## hexagonal lanthanum oxide [P$\bar{3}$m1], F–vacancy defect pair (F$_\text{O}$–V$_\text{O}$), charge -1, spin 1, on the O site with 6 La at a mean 2.73 Å and the O site with 4 La at a mean 2.39 Å, about Cs symmetry, nucleus: La with 6 O at 2.41 to 3.04 Å, with the most spin
DD-PBE0 on HSE06 geometries results
remark: hardly checked against measurements for such a metal; the orbital term is left out, and may be large; the isotropic part lacks core polarization
isotropic part of the ¹³⁹La hyperfine tensor: 144 MHz
anisotropic ¹³⁹La hyperfine coupling constant b (A∥ = a + 2b): 6.62 MHz